First-principles data

polar orthorhombic (Pca21) Hf0.5Zr0.5O2 with Al on 3.12% of the cation sites and H on 1.56% of the anion sites, stress-free, one quasi-random Zr16Hf15AlO63H cell, single domain, axis 1 the long one and 3 along the polarization as counted from fluorite
functional: PBEsol
remark: not checked against measurements
elastic constant C11: 365 GPa
elastic constant C22: 377 GPa
elastic constant C33: 365 GPa
elastic constant C23: 126 GPa
elastic constant C13: 112 GPa
elastic constant C12: 144 GPa

polar orthorhombic (Pca21) Hf0.5Zr0.5O2 with Y on 3.12% of the cation sites and F on 1.56% of the anion sites, stress-free, one quasi-random Zr16Hf15YO63F cell, single domain, axis 1 the long one and 3 along the polarization as counted from fluorite
functional: r2SCAN
remark: not checked against measurements
elastic constant C11: 364 GPa
elastic constant C22: 396 GPa
elastic constant C33: 389 GPa
elastic constant C23: 129 GPa
elastic constant C13: 106 GPa
elastic constant C12: 140 GPa

polar orthorhombic (Pca21) Hf0.5Zr0.5O2 with Sc on 6.25% of the cation sites and H on 3.12% of the anion sites, zero stress, single Hf15Zr15Sc2O62H2 SQS, single domain, axis 1 ∥ long axis, axis 3 ∥ P (fluorite reference)
functional: r2SCAN+rVV10
remark: not checked against measurements
elastic constant C11: 385 GPa
elastic constant C22: 391 GPa
elastic constant C33: 388 GPa
elastic constant C23: 129 GPa
elastic constant C13: 114 GPa
elastic constant C12: 148 GPa